Computed values

monoclinic CsSnSbTe₃ in P2₁/m, no. 11 by QSGW => minimum vertical gap Eg,dir in qsGW 1.52 eV
monoclinic Ca₂Ti₃O₈ in C2/m, no. 12 by DFT (r2SCAN) => bulk modulus B0 141 GPa
orthorhombic Nb₂SbO₆F in Imma, no. 74 by DFT (r2SCAN) => crystal density 4.97 g/cm^3, formation energy ΔEcp relative to the most competing phases 180 meV/atom, cohesive energy 5.75 eV per atom
TbNiGa in Pnma by DFT (r2SCAN) (remark: 4f moments left out) => magnetic moment per atom 0.00 μB per atom
orthorhombic caesium peroxide in Immm, no. 71, (011) facet by DFT (r2SCAN) => valence band maximum below the vacuum level 1.63 eV
Tl2HgSnTe4 in I-42m by a photovoltaic cell's simulation (drift-diffusion, with HSE06's gap and AMSET on r²SCAN's bands) => solar cell efficiency 2.04 %, fill factor under solar illumination 43 %, short-circuit current density Jsc normalized to solar irradiance 366 mA/W, Voc under sunlight 0.13 V
YSb3S6 in P21/m, (100) surface by r²SCAN+rVV10 => surface energy per unit area 0.28 J/m^2
monoclinic TiV₃O₉ in C2/m, no. 12 by r²SCAN+U (remark: the magnetic order is undecided) => magnetic moment per atom 0.08 μB per atom